First-principles data

## single Cl atom on free-standing h-BN (monolayer), four-atom vacancy of one N and its three neighbours, 6 rim–H terminations
transition-state theory on r²SCAN+rVV10 results
remark: not checked against measurements; the atom probably desorbs more easily than it passes; rough, by a factor of ten or more; no tunnelling
log10 of the hopping rate in 1/s over the barrier through the sheet, from the landing position at 25 °C: -9.6
log10 of the pre-exponential factor in s⁻¹ for permeation through the sheet starting where the guest lands, 25 °C: 11.5
log10 of the hopping rate in 1/s over the barrier through the sheet, from the landing position at 400 °C: 2.2
log10 of the pre-exponential factor in s⁻¹ for permeation through the sheet starting where the guest lands, 400 °C: 11.6